DFT results

- NaCrF<sub>6</sub> (Fm-3m), (001) surface, 4.1-Å-thick slab: r2SCAN+rVV10 magnetization M 0.1 μB/atom